Computed values

| Formula | Space group | Case | Functional | Calculated smallest direct gap [eV] |
|---|---|---|---|---|
| TlGeI3 | R3m | - | GLLB-SC | 1.568 |
| InGaSSe | - | atomically thin sheet | HSE | 2.212 |
| HfSn$_{2}$GeO$_{8}$ | Pmmm | (100) plane strained biaxially by +0.8% | GGA-PBE | 1.008 |
| NaMgGaO3 | C2/c | - | HSE06+D3(BJ)-ATM | 4.109 |